Simulation summary

Compound & System & Theory & Remark & Δμ$_z$ of the cell on adsorption, with z along the outward normal and positive meaning positive end outward [e Å] & Zero-point energy correction to the adsorption energy [eV] & Harmonic adsorption entropy at 250 °C and 1 bar [J/(mol K)] \\
\hline
methylated amorphous SiO2 (a model of SiOCH), with 2.8 Si-CH3 and 1.4 OH per nm² & butylamine adsorbed, 1.45 nm² cell & r2SCAN+rVV10 & one patch of a glass that a learned potential made; the slab may have a lower form & 0.23 & 0.06 & -186 \\